First-principles data

| compound | system | functional | remark | result |
|---|---|---|---|---|
| amorphous Al2O3 on β-Ga2O3(-201) | mean line of the regular Ga atoms inside the β-Ga2O3 in a stack | PBEsol ΔSCF on HSE06 geometries | one small model of the interface; the glass has partly ordered | difference of the Ga 2p binding energy from that of gaseous GaCl3 (the solid's counted from the valence band maximum of β-Ga2O3, and the gas's from the vacuum level) -10.38 eV |
| bilayer of a-SiO2 on top of a-InGaZnO4 | mean line of the regular Ga atoms inside the amorphous InGaZnO4 in a stack | PBEsol ΔSCF on HSE06 geometries | one small model of the interface | difference of the Ga 2p binding energy from that of gaseous GaCl3 (the solid's counted from the valence band maximum of amorphous InGaZnO4, and the gas's from the vacuum level) -10.08 eV |
| Si3N4-covered GaN(1-100) | mean line of the regular Ga atoms inside the GaN in a stack | r²SCAN ΔSCF on HSE06 geometries | one small model of the interface | difference of the Ga 2p binding energy from that of gaseous GaCl3 (the solid's counted from the valence band maximum of GaN, and the gas's from the vacuum level) -10.57 eV |
| bilayer of a-HfO2 on top of a-InGaZn4O7 | mean line of the regular Ga atoms inside the amorphous InGaZn4O7 in a stack | PBEsol ΔSCF on HSE06 geometries | one small model of the interface | difference of the Ga 2p binding energy from that of gaseous GaCl3 (the solid's counted from the valence band maximum of amorphous InGaZn4O7, and the gas's from the vacuum level) -10.09 eV |